Crystal & Symmetry & System & Functional & Remark & Result \\
\hline
Ca$_2$RhIn$_8$ & #123 & neutral Rh on the In site (site 3 of 3), 33-atom cell, from the pure elements & GGA-PBEsol & - & E$_{form}$ 0.81 eV \\
Al & #139 & Cd substitutional, 1 in 36 & SCAN & doubtful: it includes the strain energy of another functional's geometry & substitutional energy 0.45 eV \\